First-principles data

| Compound | Case | Theory | Remark | Shortest bond length Ti-Si [Å] | Longest bond length Ti-Si [Å] | Bond length Ti-Cl (to the adsorbate) [Å] |
|---|---|---|---|---|---|---|
| bare C54-TiSi2(001) | surface Ti atom (bonded to 7 Si, and to Cl of the adsorbate; 0.1 Å above the adsorbate-free surface's top heavy atom) beside reacted AlMeCl2 (inserted into a surface bond), coverage 0.64 per nm² | r2SCAN+rVV10 | the thin slab distorts; the surface is metastable, as it has a lower form; other products may be lower | 2.56 | 2.85 | 2.49 |